First-principles data

Au1 Si2 Y1 (space group Cmcm) by r²SCAN → calculated bandgap 0.0 eV